rev-vdW-DF2 predicts that Sc2C [P-3m1, #164] (remark: not checked against measurements) has a Gibbs energy of formation, harmonic approximation, 200 °C of -0.492 eV per atom, a Gibbs energy of formation, harmonic approximation, 300 °C of -0.490 eV per atom and a Gibbs energy of formation, harmonic approximation, 400 °C of -0.489 eV per atom. rev-vdW-DF2 predicts that Ti3Si [P42/n, #86] (remark: not checked against measurements) has a Gibbs energy of formation, harmonic approximation, 200 °C of -0.483 eV per atom, a Gibbs energy of formation, harmonic approximation, 300 °C of -0.482 eV per atom and a Gibbs energy of formation, harmonic approximation, 400 °C of -0.480 eV per atom. optB88-vdW//rev-vdW-DF2 gives L12 NbZn3 (remark: not checked against measurements) a Gibbs energy of formation, harmonic approximation, 200 °C of -0.123 eV per atom, a Gibbs energy of formation, harmonic approximation, 300 °C of -0.114 eV per atom and a Gibbs energy of formation, harmonic approximation, 400 °C of -0.106 eV per atom. RPBE//rev-vdW-DF2 gives PdP2 [C2/c] (remark: not checked against measurements; counts from a falsely ferromagnetic state of an element) a harmonic Gibbs free energy of formation at 200 °C from solid Pd and black phosphorus of -0.431 eV per atom, a harmonic Gibbs free energy of formation at 300 °C from solid Pd and black phosphorus of -0.426 eV per atom and a harmonic Gibbs free energy of formation at 400 °C from solid Pd and black phosphorus of -0.421 eV per atom. rev-vdW-DF2 predicts that Ta3I7 [Cmce, #64] (remark: not checked against measurements) has a free energy of formation at 200 °C from solid tantalum and I2 gas at 1 bar, with harmonic phonons of -0.436 eV per atom, a free energy of formation at 300 °C from solid tantalum and I2 gas at 1 bar, with harmonic phonons of -0.377 eV per atom and a free energy of formation at 400 °C from solid tantalum and I2 gas at 1 bar, with harmonic phonons of -0.319 eV per atom. optB88-vdW//rev-vdW-DF2 predicts that Hf5Si4 [P41212, #92] (remark: not checked against measurements) has a Gibbs energy of formation, harmonic approximation, 200 °C of -0.712 eV per atom, a Gibbs energy of formation, harmonic approximation, 300 °C of -0.709 eV per atom and a Gibbs energy of formation, harmonic approximation, 400 °C of -0.706 eV per atom. r²SCAN+rVV10//rev-vdW-DF2 predicts that NaCl-type ScP (remark: not checked against measurements; counts from a magnetic state of an element, which rev-vdW-DF2 finds nonmagnetic) has a harmonic Gibbs free energy of formation at 200 °C from solid Sc and black phosphorus of -1.693 eV per atom, a harmonic Gibbs free energy of formation at 300 °C from solid Sc and black phosphorus of -1.688 eV per atom and a harmonic Gibbs free energy of formation at 400 °C from solid Sc and black phosphorus of -1.682 eV per atom. optB88-vdW//rev-vdW-DF2 gives cubic TiBr4 (remark: not checked against measurements) a free energy of formation at 200 °C from solid titanium and Br2 gas at 1 bar, with harmonic phonons of -1.240 eV per atom, a free energy of formation at 300 °C from solid titanium and Br2 gas at 1 bar, with harmonic phonons of -1.185 eV per atom and a free energy of formation at 400 °C from solid titanium and Br2 gas at 1 bar, with harmonic phonons of -1.131 eV per atom. rev-vdW-DF2 gives NbF5 [C2/m] (remark: not checked against measurements; has imaginary modes) a free energy of formation at 200 °C from solid niobium and F2 gas at 1 bar, with harmonic phonons of -2.853 eV per atom, a free energy of formation at 300 °C from solid niobium and F2 gas at 1 bar, with harmonic phonons of -2.790 eV per atom and a free energy of formation at 400 °C from solid niobium and F2 gas at 1 bar, with harmonic phonons of -2.728 eV per atom. RPBE//rev-vdW-DF2 predicts that Nb3I8 [R-3m] (remark: not checked against measurements; open d shells are described poorly without a U) has a free energy of formation at 200 °C from solid niobium and I2 gas at 1 bar, with harmonic phonons of -0.165 eV per atom, a free energy of formation at 300 °C from solid niobium and I2 gas at 1 bar, with harmonic phonons of -0.102 eV per atom and a free energy of formation at 400 °C from solid niobium and I2 gas at 1 bar, with harmonic phonons of -0.040 eV per atom. RPBE//rev-vdW-DF2 predicts that monoclinic HfF4 (remark: not checked against measurements; has imaginary modes) has a free energy of formation at 200 °C from solid hafnium and F2 gas at 1 bar, with harmonic phonons of -3.218 eV per atom, a free energy of formation at 300 °C from solid hafnium and F2 gas at 1 bar, with harmonic phonons of -3.152 eV per atom and a free energy of formation at 400 °C from solid hafnium and F2 gas at 1 bar, with harmonic phonons of -3.087 eV per atom. RPBE//rev-vdW-DF2 gives rock-salt VN [Fm-3m] (remark: not checked against measurements; has imaginary modes) a free energy of formation at 200 °C from solid vanadium and N2 gas at 1 bar, with harmonic phonons of -0.614 eV per atom, a free energy of formation at 300 °C from solid vanadium and N2 gas at 1 bar, with harmonic phonons of -0.578 eV per atom and a free energy of formation at 400 °C from solid vanadium and N2 gas at 1 bar, with harmonic phonons of -0.543 eV per atom.